Calculations on interphase-boundary diffusion of Bi along coincidence-matched Rh(111)/O-terminated α-quartz SiO2(0001) (periodic interface cell with 13:4 surface cells, 13.9° between the lattices, SiO2 strain -1.5% × -1.5%) with DFT-PBEsol (remark: the same calculation in r2SCAN missed its lab check; an idealized interface) yield an E_m of the substitutional Bi–Rh vacancy pair along [-101] of 2.84 eV and an E_m of the substitutional Bi–Rh vacancy pair along [1-21] of 2.84 eV.